DFT results

Within r2SCAN+rVV10, a neutral Sb atom on N's site in clean InN(0001)-(2×2) with In adatoms (1.30 nm² slab cell) (remark: includes a rearrangement of the surface) is found to have a net Bader charge of the antimony atom in the fourth atomic layer of -0.82 e.